Calculated properties

A boron substitutional on silicon (B_{Si}) in Al2Ca4Si2O11 (space group C2) was studied in DFT-HSE06, where its transition level above valence band (+1/0) equals 0.82 eV, its transition level below conduction band (+1/0) equals 5.75 eV, its transition level above valence band (0/-1) equals 0.88 eV and its transition level below conduction band (0/-1) equals 5.69 eV. Within DFT-HSE06, interstitial hydrogen (H_{i}) in m-HfO2 is found to have a net spin moment (charge +1) of 0 μB and a net spin moment (charge -1) of 0 μB. Within r2SCAN with HSE06 band edges, a native oxygen interstitial (O_{i}) in orthorhombic Mo3Sc2O12 (remark: further charges may be stable) is found to have a transition level above valence band (+2/+1) of 0.52 eV, a transition level below conduction band (+2/+1) of 4.63 eV, a transition level above valence band (+1/0) of 1.26 eV, a transition level below conduction band (+1/0) of 3.89 eV, a transition level above valence band (0/-2) of 3.21 eV and a transition level below conduction band (0/-2) of 1.93 eV. Tellurium on the cadmium site (Te_{Cd}) in ordered Mg0.5Cd0.5Te (space group P-4m2) was studied in r2SCAN+rVV10 with HSE06 band edges (remark: further charges may be stable), where its emission width at 300 K (hole capture at charge -2) equals 0.34 eV.